Computed values

With ωB97M(2)//PBE0-D3(BJ), we obtain for the gas-phase reaction AlMe2(OiPr) + H2O → AlMe2(OH) + iPrOH (remark: not checked against measurements; the saddle lies below the separated products; the reactants first form a complex; the barrier from the reactants' complex may be much higher) a single-step enthalpy barrier at 298 K from separated reactants of -53.8 kJ mol⁻¹.